DFT results

formula  space group  method  result
Cu$_3$NiO(PO$_4$)$_2$  P2$_1$/c, #14  r2SCAN+U and HSE06  low-frequency dielectric constant 9
InGa$_2$F$_9$  P321, #150  DFT (r2SCAN)  powder SHG coefficient 0.12 pm/V; largest nonlinear optical coefficient d with fundamental and second harmonic polarised in the same direction 0.17 pm/V; Miller coefficient 0.064 pm/V